DFT results

We ran r2SCAN ΔSCF on r2SCAN+rVV10 geometries on a surface O atom (bonded to 3 Al; 3.2 Å below the adsorbate-free surface's top heavy atom) beside reacted EtOH (split into C2H5O (on Al) and H (on O)) on bare amorphous Al2O3 (coverage 0.90 per nm²) (remark: one small patch, and a learned potential made the glass; other products may be lower) and found that its O 1s binding energy (referenced to the vacuum level of the adsorbate-free surface, calibrated to one measured line) is 537.05 eV, its O 1s CLS relative to the substrate component is 0.18 eV, its initial-state contribution to the O 1s core-level shift relative to the substrate peak is 0.43 eV and its ΔBE_final(O 1s) vs. substrate peak is -0.25 eV.

When a surface O atom (bonded to 2 Hf, and to Ta of the adsorbate; 0.1 Å above the adsorbate-free surface's top heavy atom) beside intact adsorbed Ta(NMe2)5 on pristine monoclinic HfO2(-111) (surface coverage 0.76 nm⁻²) is calculated with HSE06 ΔSCF on r2SCAN+rVV10 geometries (remark: its lab check passed, but had no case like this; partly dissociated, with a bond stretched by over 18%), the O 1s binding energy (referenced to the vacuum level of the adsorbate-free surface, calibrated to one measured line) is 535.22 eV and the O 1s CLS relative to the substrate component is -0.26 eV.

We ran PBEsol ΔSCF on r2SCAN+rVV10 geometries on a surface O atom (bonded to H and Si, and to Zr of the adsorbate; 0.1 Å above the adsorbate-free surface's top heavy atom) beside intact adsorbed Zr(OEt)4 on low-cristobalite SiO2 (101) facet terminated by single silanols at 4.9/nm² (surface coverage 0.61 nm⁻²) (remark: its lab check passed, but had no case like this) and found that its O 1s binding energy (referenced to the vacuum level of the adsorbate-free surface, calibrated to one measured line) is 538.58 eV and its O 1s CLS relative to the substrate component is 0.64 eV.

When an O atom (bonded to C, and to Zn of the surface; O-C 1.17 Å, O-surface Zn 2.27 Å) of intact adsorbed Mo(CO)6 on (0001) face of wurtzite-structure ZnO after hydroxylation, carrying 5.6 OH bridges per nm² (surface coverage 0.92 nm⁻²) is calculated with r2SCAN ΔSCF on r2SCAN+rVV10 geometries (remark: its lab check passed, but had no case like this; the slab has an unscreened polarization field; the slab's own field lowers the top's lines by roughly 0.2 eV against the substrate's; a bond of the surface opens), the O 1s binding energy (referenced to the vacuum level of the adsorbate-free surface, calibrated to one measured line) is 536.13 eV, the O 1s CLS relative to the substrate component is 2.86 eV and the initial-state contribution to the O 1s core-level shift relative to the substrate peak is 2.43 eV.

When a surface O atom (bonded to 2 Zr, and to Si of the adsorbate; level with the adsorbate-free surface's top heavy atom) beside intact adsorbed Si2H6 on bare monoclinic ZrO2(-111) (coverage 0.75 per nm²) is calculated with PBEsol ΔSCF on r2SCAN+rVV10 geometries (remark: its lab check passed, but had no case like this; at best metastable, as a reacted form is lower), the O 1s binding energy (referenced to the vacuum level of the adsorbate-free surface, calibrated to one measured line) is 535.28 eV and the O 1s CLS relative to the substrate component is -0.05 eV.

We ran PBEsol ΔSCF on r2SCAN+rVV10 geometries on a surface O atom (bonded to H and In, and to Ga of the adsorbate; 0.8 Å above the adsorbate-free surface's top heavy atom) beside the adsorbed product of the step O-GaMe2* + H2O → O-GaMe(OH)* + CH4 (earlier: GaMe3 binds at O-H and loses Me as CH4) on hydroxylated bixbyite In2O3(111) surface with 3.4 bridging OH groups per nm² (surface coverage 0.56 nm⁻²) (remark: its lab check passed, but had no case like this; the product may have lower forms) and found that its O 1s binding energy (referenced to the vacuum level of the adsorbate-free surface, calibrated to one measured line) is 536.07 eV and its O 1s CLS relative to the substrate component is 2.01 eV.

We ran HSE06 ΔSCF on r2SCAN+rVV10 geometries on an O atom (in H2O; bonded to 2 H, and to Ga of the surface; donating an H bond to O) of reacted H2O2 (split into H2O (on Ga) and O (on As and Ga)) on clean GaAs(110) (surface coverage 0.74 nm⁻²) (remark: its lab check passed, but had no case like this; other products may be lower) and found that its O 1s binding energy (referenced to the vacuum level of the adsorbate-free surface, calibrated to one measured line) is 538.47 eV.

When a surface O atom (bonded to H and 3 Mg, and to Zr of the adsorbate; donating an H bond to Cl; 0.2 Å above the adsorbate-free surface's top heavy atom; one of 3 alike) beside intact adsorbed ZrCl4 on OH-terminated MgO(111) with a bridging OH density of 13.1 nm⁻² (surface coverage 1.09 nm⁻²) is calculated with PBEsol ΔSCF on r2SCAN+rVV10 geometries (remark: its lab check passed, but had no case like this), the O 1s binding energy (referenced to the vacuum level of the adsorbate-free surface, calibrated to one measured line) is 534.31 eV and the O 1s CLS relative to the substrate component is 1.95 eV.